Calculated properties

| Compound | Symmetry | System | Functional | Result |
|---|---|---|---|---|
| Ti4Ta3VN4 | I4mm | - | DFT (r2SCAN) | density of states N(E) averaged over approximately EF ± 0.4 eV 0.539 states/eV per atom |
| cinnabar-type HgTe | - | Co_Hg defect, 16.7% Co | DFT (LDA) | calculated HOMO-LUMO gap 0.000 eV |
| NiRu5 (10-10) surface | R32, no. 155 | 8.0 Å film | DFT (r2SCAN) | average distance from each atom to its closest neighbor 2.520 angstrom; vertical distance between the film's topmost and bottommost nuclei 6.495 angstrom; shortest interatomic contact 2.467 angstrom |
| RuMgO4 | P2_1/c, no. 14 | - | SevenNet-l3i5 (machine-learned potential) | E_form -1.38 eV atom⁻¹ |